| formula | functional | N-C bond length in the transition state (breaking bond) [Å] | modulus of the imaginary harmonic frequency of the transition structure on a rigid slab [1/cm] | net charge on the adsorbate at the saddle point (Bader partitioning) [e] | E_ZPE(TS) − E_ZPE(IS) [eV] |
|---|---|---|---|---|---|
| the reaction CH3C(CH)NCHCH* → CH3CCH* + CHCHN* on Ni/Si-terminated NiSi(010) (axes b < a < c) | rev-vdW-DF2 | 2.13 | 190 | -2.74 | -0.10 |